| compound | space group | system | method | remark | result |
|---|---|---|---|---|---|
| rhombohedral Bi14 S8 Te13 | R3 | (0001)-oriented surface | HSE06, as a correction to r²SCAN+rVV10 | - | HSE06 ionisation potential (IP) 4.98 eV; EA (HSE06, most stable surface) 4.46 eV |
| Cu3VTe3Se | R3m | (10-11) surface | HSE06, as a correction to r²SCAN+rVV10 | - | HSE06 ionisation potential (IP) 4.49 eV; EA (HSE06) 3.43 eV |
| triclinic Dy2 O14 S1 Te4 | P-1 | (100)-oriented surface | HSE06, as a correction to r²SCAN+rVV10 | 4f levels left out | HSE06 ionisation potential (IP) 8.57 eV; EA (HSE06) 3.67 eV |
| Na2MnF8 | Pnma | (001) surface | HSE06, as a correction to r²SCAN+rVV10 | the crystal distorts in a learned potential | HSE06 ionisation potential (IP) 10.00 eV; EA (HSE06, most stable surface) 7.98 eV |
| AlSiTe | R-3m | (11-20) surface | HSE06, as a correction to r²SCAN+rVV10 | - | HSE06 ionisation potential (IP) 5.10 eV; EA (HSE06) 3.82 eV |
| trigonal Cr1 O6 Tb1 Te1 | P-31c | (10-12)-oriented surface | HSE06, as a correction to r²SCAN+rVV10 | about 0.9 eV less on a face of like energy; 4f levels left out | HSE06 ionisation potential (IP) 7.60 eV; EA (HSE06, most stable surface) 3.14 eV |
| monoclinic Cd1 In4 Sb4 Se1 | Cm | (30-2)-oriented surface | HSE06, as a correction to r²SCAN+rVV10 | - | HSE06 ionisation potential (IP) 4.94 eV; EA (HSE06, most stable surface) 4.28 eV |
| orthorhombic B2 Ni5 O10 Zr1 | Pmc2_1 | (120)-oriented surface | HSE06, as a correction to r²SCAN+U+rVV10 | - | HSE06 ionisation potential (IP) 5.40 eV; EA (HSE06, most stable surface) 2.51 eV |